Simulation summary

CsRbHOCl (space group P1) / evGW0@r²SCAN / theoretical direct band gap: 6.099 eV
RbTaAs2 (space group I-42d) / HSE06 / theoretical direct band gap: 0.857 eV
MgPbF6 (space group R-3, #148) / HSE06 / theoretical direct band gap: 4.172 eV
CsKLi2Te2 (space group P-3m1) / PBEsol / theoretical direct band gap: 2.413 eV
BaCdCO3F2 (space group P63/m) / HSE06 / theoretical direct band gap: 5.583 eV
Ba2TiOS3 (space group Immm, #71) / PBEsol / theoretical direct band gap: 0.777 eV
ordered SnGe1.5Si0.5N4 (space group R3m, #160), [0001] axis strained uniaxially by -0.75% / HSE06 / theoretical direct band gap: 2.910 eV
KRbPdO2 (space group C2/m) / HSE06 / theoretical direct band gap: 3.448 eV
In2GaAlAs3P (space group Cm), -1% biaxial strain in the (001) plane / r2SCAN / theoretical direct band gap: 0.962 eV
ordered In0.5Al0.5P0.5As0.5 (space group Pmm2, #25) / r2SCAN / theoretical direct band gap: 1.569 eV
Be2F3I (space group Cm, #8) / HSE06+D3 / theoretical direct band gap: 6.111 eV
Rb2AgRhF6 (space group Fm-3m, #225) / r2SCAN / theoretical direct band gap: 2.053 eV